First-principles data

## BiSbS3, two-dimensional structure, double layer, interlayer rotation 180°, S–S eclipsed across the interface
HSEsol results
remark: doubtful
electron affinity: 5.3 eV

## BiSbSeTe2, two-dimensional structure
HSE03 results
remark: doubtful
electron affinity: 4.4 eV

## MoS2, two-dimensional structure, parallel-stacked bilayer with S in the hollow position
DFT-LDA results
remark: doubtful
electron affinity: 4.4 eV

## CdCl2, two-dimensional structure, bilayer, one layer rotated by 180°, Cl directly above Cd
rev-vdW-DF2 results
electron affinity: 4.5 eV